Simulation summary

At the DFT-LDA level, TiWSi4 (space group F222) shows a formation enthalpy of -0.52 eV atom⁻¹. At the PBE+D3(BJ) level, monoclinic Sb₄S₃Te₃ (space group Cm, No. 8) shows a formation enthalpy of -0.21 eV atom⁻¹. At the RPBE level, hexagonal Ru₆YLaSi₄ (space group P6/mmm, No. 191) (remark: doubtful: it includes the strain energy of another functional's geometry) shows a formation enthalpy of -0.58 eV atom⁻¹. At the DFT (PBE) level, rhombohedral SnGeSeTe (space group R3m, No. 160) (remark: doubtful: it includes the strain energy of another functional's geometry) shows a formation enthalpy of -0.24 eV atom⁻¹.